Simulation summary

Zn$_{5}$SrBa$_{4}$ (110) (space group P4/mmm, no. 123) (11.2 Å thick film) was studied in DFT (r2SCAN), where its mean distance to the closest neighbouring atom equals 3.324 angstrom, its vertical distance between the film's topmost and bottommost nuclei equals 8.825 angstrom and its smallest interatomic separation equals 3.212 angstrom.

Within DFT (r2SCAN), the (100) surface of Y4Ru3Ni (space group I4/mmm) (9.5 Å film) is found to have a mean distance to the closest neighbouring atom of 2.806 angstrom, a vertical distance between the film's topmost and bottommost nuclei of 7.283 angstrom and a smallest interatomic separation of 2.726 angstrom.